Calculated properties

Within CCSD(T)//ωB97X-D3(BJ), the gas-phase DEA reaction ZrOBr + e⁻ → ZrBr + O⁻ (remark: not checked against measurements; some of this molecule's thresholds have a large triples correction; a ground state's spin is unsure) is found to have a thermochemical threshold energy at 0 K of 6.69 eV. the aqueous cleavage of the Ge-Ge bond of Ge(GeH3)F2-GeH3 (a cluster model of germanium) by water (3 further explicit waters, in pure water, direct path with no adduct) was studied in ωB97M-V/SMD//B3LYP-D4 (remark: this method missed its lab check), where its electronic energy of the reactant complex relative to the separated reactants equals -26.7 kJ/mol, its electronic energy of the first transition state relative to the separated reactants (Ge-O forms, Ge-Ge breaks and H transfer) equals 98.9 kJ/mol, its electronic energy of the intermediate relative to the separated reactants (with the bond broken and a new group on the center) equals 92.6 kJ/mol, its electronic energy of the second transition state relative to the separated reactants (H transfer) equals 94.0 kJ/mol and its electronic energy of the product complex relative to the separated reactants equals -33.6 kJ/mol. An O atom (bonded to 2 In and 2 Zn; 2.47 Å from the defect) at interstitial H (charge -1; as H on metal; nearest metals Ga at 1.6 Å, Zn at 2.3 Å, Zn at 2.5 Å, In at 3.1 Å and Ga at 3.1 Å) in a-InGaZnO$_4$ model prepared by cooling at 270 K/ps was studied in HSE06 on r2SCAN geometries (remark: such values missed their lab check; a learned potential made the glass; usually not the lowest form at this charge), where its quadrupole coupling C_Q of ¹⁷O equals -2.03 MHz. GaMe3 adsorbed on aminated monoclinic HfO2(001), with 3.8 bridging NH2 and 3.8 bridging OH per nm² (coverage 0.95 per nm², intact) was studied in HSE06-D3//r2SCAN+rVV10 (remark: not checked against measurements; the surface is metastable, as it has a lower form), where its adsorption energy (negative if bound) equals -1.18 eV. The reaction Sn-O + HF → Sn-F + H-O of one molecule with one Sn-O bond in amorphous SnO2 (at one 2.25 Å bond picked as typical, with the attacked Sn bonded to 6 O, and the leaving O to 3 Sn at angles of 106° and 118° to the bond) was studied in r2SCAN+rVV10 (remark: this method missed its lab check on reaction energies; a learned potential made the glass; other bonds change too; the search is unsure in glasses with a metal; the molecule splits at another bond first), where its reaction energy (from the free gas and the empty glass, negative if favourable) equals 0.45 eV. Within HSE06-D3(BJ) on r2SCAN+rVV10 geometries, monolayer MoSe$_2$ capped with two WSe$_2$ layers in an overall AbA CaC AcA registry (lowest layer first) (stacking listed bottom to top, anions in uppercase, layers strained to a common in-plane lattice constant) (remark: not checked against measurements) is found to have an electrostatic potential step (vacuum above minus below) of 74.1 mV and an out-of-plane 2D polarization (positive upward) of 0.656 pC/m. an m-Hf$_{0.5}$Zr$_{0.5}$O$_2$ ($\bar{1}$11) slab in vacuum (P21/c, 5 cation layers) (interleaved Hf and Zr planes, top and bottom surfaces each with 2 H$_2$O adsorbed per 44 Å² cell) was studied in PBEsol on r2SCAN+rVV10 geometries (remark: not checked against measurements), where its energy relative to the bulk monoclinic (P21/c) phase and free H2O at 0 K equals 46.3 meV per cation. IL-type (ilmenite) AgTaO$_3$ (P$\bar{1}$ symmetry, under stress-free conditions) was studied in r2SCAN+rVV10 (remark: not checked against measurements; the ilmenite-type cell's phonons weren't tested), where its mean bond length of Ag equals 2.464 Å, its effective coordination number of Ag equals 5.7, its mean bond length of Ta equals 1.982 Å and its effective coordination number of Ta equals 5.7. interstitial O at the asymmetric 77° grain boundary (9 -5 -4 -3)/(-3 8 -5 -7) in hcp Ru (site ranked 3 of 116 from the most stable by a learned potential, 1.09 solute atoms per nm²) was studied in PBEsol + Landauer transport (remark: the same calculation in r2SCAN missed its lab check on pure metals' clean boundaries), where its specific resistance added to the clean boundary's equals 0.052 fΩ m², its specific resistance equals 0.758 fΩ m², its mean electron reflection probability (incident from the (9 -5 -4 -3) grain) equals 52.8 %, its mean electron reflection probability (incident from the (-3 8 -5 -7) grain) equals 56.3 % and its Landauer conductance per area equals 0.7197 ×10¹⁵ S/m². MoB [I41/amd] (r2SCAN structure) was studied in HSE, where its product ρλ of resistivity and mean free path (constant mean free path, along a) equals 9.32 ×10⁻¹⁶ Ω m², its product ρλ of resistivity and mean free path (constant mean free path, along c) equals 14.2 ×10⁻¹⁶ Ω m² and its product ρλ of resistivity and mean free path (constant mean free path, from the conductivity's mean over directions) equals 10.5 ×10⁻¹⁶ Ω m². Within ωB97X-D3(BJ), gaseous NiCpI is found to have a dipole moment of 4.01 D. Within HSE, B on Si's site next to N on O's site in alpha-quartz SiO2 [P3221] (charge -1, spin 1/2, about C1 symmetry, nucleus: Si with 3 O at 1.63 Å and 1 N at 1.69 Å, 1.69 Å from the atom with the most spin) is found to have a net spin on the atom (in its Voronoi cell) of 0.023 electrons, a net s spin on the atom (in its PAW sphere) of -0.005 electrons, a net p spin on the atom (in its PAW sphere) of -0.002 electrons and a net d spin on the atom (in its PAW sphere) of 0.013 electrons. Within r2SCAN with half a core hole, an O atom (neighbours Zn at 1.91 Å (which has 3 O), Zn at 2.01 Å (4 O), Zn at 2.08 Å (4 O), Zn at 2.11 Å (4 O), Zn at 2.47 Å (5 O)) in amorphous ternary oxide containing indium and zinc in a mole ratio of 1 to 3 (pristine, quenched model 3, 1 eV broadening, energies calibrated against the measured ZnO peak) (remark: such values missed their lab check; a learned potential made the glass) is found to have an onset of the O K-edge absorption (where the cross-section reaches 0.25 Mb) of 531.75 eV, a centroid of the O K-edge absorption (over 528 to 548 eV) of 538.63 eV, a peak energy of the O K-edge absorption (1st of 4 peaks) of 533.8 eV, a peak energy of the O K-edge absorption (2nd of 4 peaks) of 538.1 eV, a peak energy of the O K-edge absorption (3rd of 4 peaks) of 542.6 eV and a peak energy of the O K-edge absorption (4th of 4 peaks) of 546.8 eV. Within r2SCAN+rVV10, tetragonal (P42/nmc) ZrO2 with Ba on 3.12% of the cation sites and compensating vacancies on 1.56% of the O sites (clamped to the polar phase's (111) plane at -1% biaxial strain, in its own lowest orientation, one quasi-random Zr31BaO63 cell) (remark: this method missed its lab check) is found to have an energy relative to the polar Pca21 film of 18.1 meV per formula unit. The B$_{\mathrm{Si}}$ defect in sinoite (disilicon dinitride oxide) (Q = +1, S = 1, ~C1) was studied in HSE, where its net spin on all the B atoms equals -0.02 electrons, its net spin on all the N atoms equals 1.86 electrons, its net spin on all the O atoms equals 0.17 electrons and its net spin on all the Si atoms equals -0.01 electrons. Within transition-state theory on HSE06-D3(BJ)//r2SCAN+rVV10, tetrakis(ethylmethylamido)hafnium adsorbed on amorphous Al2O3 with 7.2 OH per nm² (2.22 nm² cell) (remark: not checked against measurements; includes a surface proton's move; one patch of a glass that a learned potential made; the slab has a lower form) is found to have a Arrhenius activation energy of molecular desorption (250 °C) of 1.50 eV, a log10 of the rate constant of molecular desorption in s⁻¹ (150 °C) of 4.5, a log10 of the rate constant of molecular desorption in s⁻¹ (250 °C) of 7.9, a log10 of the rate constant of molecular desorption in s⁻¹ (350 °C) of 10.2 and a log10 of the rate constant of molecular desorption in s⁻¹ (450 °C) of 11.9.